Pd$_6$Te (R-3m) was studied in r2SCAN meta-GGA, where its mass density equals 11.43 g/cm³, its ΔE vs. competing phases equals 43 meV atom⁻¹, its cohesive energy E$_c$ equals 3.97 eV per atom and its electronic density of states at the Fermi level N(E$_F$) equals 0.67 per eV per atom.
A substitutional tellurium impurity at the hafnium site in OII-hafnium dioxide was studied in the study of a defect in HSE06 (with r2SCAN's lattice and size correction), where its HSE06 donor ionization energy equals 3.56 eV and its deepest defect level from the nearest band edge (HSE06) equals 1.44 eV.
Within r2SCAN meta-GGA, a dilute Si solute in Zr4C3 (C2/m) is found to have a dilute heat of solution of Si of -0.46 eV, a Si solution enthalpy at saturation of 1.58 eV and a V(cell with one Si solute) − V(pristine cell) of 13.1 Å3.
Within r2SCAN+rVV10, CsKPb$_2$Cl$_6$ (Amm2) is found to have a net spin moment of 0.00 μB/atom.
Within HSE06 hybrid DFT, HgZn3Se4 (Pmn21) is found to have a computed E$_{gap}$ of 1.65 eV.
FeNi$_4$Pt$_4$(411) (I4/mmm) was studied in r2SCAN meta-GGA, where its vacuum work function equals 4.94 eV.
Within r2SCAN+rVV10, Sr$_3$Co$_2$O$_6$ (R-3c) is found to have a mass density of 5.78 g/cm³, a ΔE vs. competing phases of -13 meV atom⁻¹ and a cohesive energy E$_c$ of 5.35 eV per atom.
A neutral selenium vacancy in AgZn$_2$GaSe$_4$ (I-42m) was studied in HSE06 hybrid DFT, where its net moment change per monovacancy (ΔM$_{vac}$) equals 0.00 μ_B.